{"formula": "C19H15N3OS", "sg": "P21", "xc": "r2SCAN+rVV10 shifted to the HSE06 gap", "onset of direct absorption at 1 per μm [eV]": 3.42, "computed onset above band gap [eV]": 0.04, "onset of direct absorption at 10 per μm [eV]": 3.46, "direct absorption at 589 nm [per μm]": 0.00, "efficiency of an ideal solar cell 0.5 μm thick by direct absorption [%]": 1.6}
{"formula": "Ba3Pd3Sn", "sg": "Cmcm", "xc": "r²SCAN", "shear modulus [GPa]": 14.1, "Young's modulus [GPa]": 38.1, "Poisson ratio": 0.35, "density [g/cm³]": 6.92, "hydrostatic bulk modulus [GPa]": 42.2, "universal anisotropy index": 0.18}
{"formula": "Cu2SbTe", "sg": "P-6m2", "xc": "r²SCAN", "interband ε2 (3 eV)": 6.7, "interband ε2 (5 eV)": 7.0}
{"formula": "CaYb(CN2)I2", "sg": "Cm", "xc": "r2SCAN+rVV10", "field gradient Vzz (C) [×10²¹ V/m²]": -4.20, "field gradient's asymmetry (C)": 0.07}
{"formula": "K6I3Br2Cl", "sg": "C2/m", "xc": "r2SCAN+rVV10", "electrons per atom (filled shells, K 3p)": 6.0, "band centre from the valence band top (filled shells, K 3p) [eV]": -12.26, "electrons per atom (filled shells, I 5p)": 5.7, "band centre from the valence band top (filled shells, I 5p) [eV]": -0.58, "electrons per atom (filled shells, Br 4p)": 5.8, "band centre from the valence band top (filled shells, Br 4p) [eV]": -1.32}
{"formula": "Ba4SrPu3O12", "sg": "Im-3m", "xc": "HSE06", "computed band gap [eV]": 1.3}
{"formula": "Tl2Bi2SnO6", "sg": "P-3", "xc": "r2SCAN+rVV10", "electron density of states mass [m_e]": 0.81, "effective density of conduction states at 300 K [per cm³]": 1.8e+19, "distance to the next conduction band [eV]": 1.74, "hole mass [m_e]": 0.90, "hole density of states mass [m_e]": 0.94, "effective density of valence states at 300 K [per cm³]": 2.3e+19}
{"formula": "(NH4)2PtBr6", "sg": "Fm-3m", "xc": "r2SCAN+rVV10 shifted to the HSE06 gap", "direct absorption at 589 nm [per μm]": 0.00, "efficiency of an ideal solar cell 0.5 μm thick by direct absorption [%]": 8.6}